- Na4Cr4PAs3 in Pmm2, +2.4% uniaxial strain along [001], other dimensions held: GGA-PBEsol net spin moment 0.75 Bohr magnetons per atom